DFT results

TaNi2Te2 (Pnma) / a learned potential, quasi-harmonic to first order, on a structure that the potential relaxed and DFT didn't / average linear thermal expansion coefficient at 300 K (machine-learning potential) 8.5 ×10⁻⁶ K⁻¹ / mean αL (ML potential, 300–1000 K) 8.8 ×10⁻⁶ K⁻¹ / Grüneisen γ (300 K, ML potential) 0.56 / thermal pressure coefficient at 300 K from a machine-learning potential 1.11 MPa/K / linear thermal expansion coefficient along the a axis at 300 K from a machine-learning potential 9.0 ×10⁻⁶ K⁻¹ / αb (300 K, MLIP) 8.7 ×10⁻⁶ K⁻¹
lutetium oxyselenide (P63/mmc) / HSE / calculated minimum direct band gap 3.01 eV / calculated band gap with SOC 2.83 eV
Al31BiSb16As16 (C2), without spin polarization / HSEsol / formation energy per atom -0.38 eV atom⁻¹
Y7Pd3 (P63mc), (10-11) surface / r²SCAN / γ_surf 1.06 J/m²
antiperovskite Fe3InN (Pm-3m), (100) surface / r²SCAN / r2SCAN energy change on adsorption of CO2 without dissociation -0.26 eV
KLaTe2 (I4/mcm) / r2SCAN+rVV10 / formation energy per atom -1.50 eV atom⁻¹
TcRu3O (P-3m1), (0001) surface plane / r²SCAN / γ_surf 0.04 J/m²
Y3BiO6 (R-3) / r2SCAN+rVV10 / mean atomic volume 15.4 Å^3/atom
W5Mo4S30 (P3) / HSE06+D3 / mean atomic volume 21.3 Å^3/atom
La3RuPt2In3 (P-62m) / LDA / ρ 10.33 g/cm³ / electronic DOS g(EF) 0.83 per eV per atom
LaMgSiPS6 (R3) / r²SCAN / mean atomic volume 24.6 Å^3/atom
Fe2Co3Ga (P-3m1), (10-13) surface / r²SCAN / WF 4.62 eV
NdAc3Fe2Ga2O12 (R32) / HSE (remark: 4f moments left out) / magnetization M 0.00 μB per atom
Co4NiPt (C2) / r²SCAN / rigidity modulus 91 GPa / Young's modulus 242 GPa
CrSn6Ge6Te13 (P1), (011) surface plane / r²SCAN / γ_surf 0.25 J/m²
Sc2CuSi2 (P4/mbm) / r²SCAN / magnetization M 0.00 μB per atom
ZnSbAsO6 (P42nm) / r2SCAN+rVV10 / mean atomic volume 10.3 Å^3/atom
molybdic anhydride (P21/c) / r2SCAN+U+rVV10 / formation energy per atom -1.88 eV atom⁻¹; vs experiment: MoO3 (orthorhombic, Pnma): formation enthalpy -745 kJ/mol (298 K)
SmCo2B2 (I4/mmm) / r²SCAN / ρ 7.85 g/cm³ / electronic DOS g(EF) 0.33 per eV per atom
Ba2Nd2Cd2H (I4/mmm) / r2SCAN+rVV10 / ρ 5.79 g/cm³ / energy relative to competing phases 62 meV per atom / electronic DOS g(EF) 0.69 per eV per atom
CaMgTe2 (R-3m) / r2SCAN+rVV10 / magnetization M 0.00 μB per atom
TbPtGa (Pnma), (101) surface plane / r²SCAN (remark: on (101), nearest to Pt and Tb) / r2SCAN dissociative adsorption energy of CH4 (adjacent fragments) 0.19 eV
V3IrAl2 (P6/mmm) / GGA-PBEsol / calculated band-gap energy 0.00 eV
LiIr (P-6m2) / r²SCAN / incompressibility 157 GPa
Gd3Mg2AlSi2O12 (I41/acd) / r²SCAN / mean atomic volume 11.4 Å^3/atom
K2BeTiO4 (Pca21) / r2SCAN+rVV10 / formation energy per atom -2.74 eV atom⁻¹
K2NaAlAs2 (Ibam) / r2SCAN+rVV10 / incompressibility 27 GPa
CdGaAlSe4 (I-4), (100) surface plane / r2SCAN+rVV10 / ionization potential 6.17 eV
LiZr3NiPt2AlSn2 (Imm2) / GGA-PBEsol / ρ 9.04 g/cm³ / energy relative to competing phases 32 meV per atom
FeAs3 (Im-3) / r²SCAN / incompressibility 105 GPa
Hf7V9Si8 (P4mm), (110) surface plane / r²SCAN / γ_surf 2.54 J/m²
CsTa26Nb4S4 (P4/mmm) / r²SCAN / formation energy per atom -0.30 eV atom⁻¹